Calculated properties

formula; case; theory; remark; core-level O 1s binding energy (from the vacuum level, calibrated to one measured line) [eV]; core-level O 1s binding-energy shift (relative to the substrate's own line) [eV]; initial-state part of the O 1s shift (relative to the substrate's own line) [eV]; final-state (screening) part of the O 1s shift (relative to the substrate's own line) [eV]
F/a-SiO2 at 4.1 F atoms nm⁻²; "surface O atom (bonded to 2 Si; 2.7 Å below the surface's top heavy atom; one of 14 alike)"; r2SCAN ΔSCF on r2SCAN+rVV10 geometries; "its lab check passed, but had no case like this; one small patch, and a learned potential made the glass; the surface is metastable, as it has a lower form"; 538.83; 0.02; 0.00; 0.02